{"formula": "bare monoclinic-phase HfO2 (001) substrate", "case": "Cl atom (in AlCl2; bonded to Al, and to Hf of the surface) of reacted AlCl3 (split into AlCl2 (on Hf and O) and Cl (on Hf)), surface concentration Γ = 0.95 nm⁻²", "xc": "r2SCAN+rVV10", "remark": "the surface is metastable, as it has a lower form; other products may be lower", "d(Cl–Al) [Å]": 2.23, "adsorbate–substrate bond distance d(Cl–Hf) [Å]": 2.74, "vertical position with respect to the top non-H surface atom prior to adsorption [Å]": 1.3}